HSE06 + SOC run on Ge/Ge0.75Si0.25 heterojunction on a (001) Si0.125Ge0.875 substrate finished: conduction band lineup (Ge0.75Si0.25 measured from Ge) = -0.056 eV, valence band lineup (Ge measured from Ge0.75Si0.25) = 0.206 eV, calculated band gap of Ge = 0.707 eV, calculated band gap of Ge0.75Si0.25 = 0.857 eV
HSE06 + SOC run on GaSb0.1875As0.8125/AlAs heterojunction on a (110) GaAs substrate finished: conduction band lineup (AlAs measured from GaSb0.1875As0.8125) = 0.033 eV, valence band lineup (GaSb0.1875As0.8125 measured from AlAs) = 0.894 eV, calculated band gap of GaSb0.1875As0.8125 = 1.042 eV, calculated band gap of AlAs = 1.969 eV
HSE06 + SOC run on InAs0.875P0.125/InP on GaP0.3125Sb0.6875(001) finished: conduction band lineup (InP measured from InAs0.875P0.125) = 0.407 eV, valence band lineup (InAs0.875P0.125 measured from InP) = 0.510 eV, calculated band gap of InAs0.875P0.125 = 0.445 eV, calculated band gap of InP = 1.362 eV
a dielectric-dependent hybrid + SOC run on β-Ga0.75Al1.25O3/β-Ga1.75Al0.25O3 heterojunction on a (−201) β-Ga1.75Al0.25O3 substrate finished: conduction band lineup (β-Ga1.75Al0.25O3 measured from β-Ga0.75Al1.25O3) = -0.874 eV, calculated band gap of β-Ga0.75Al1.25O3 = 6.442 eV, calculated band gap of β-Ga1.75Al0.25O3 = 5.306 eV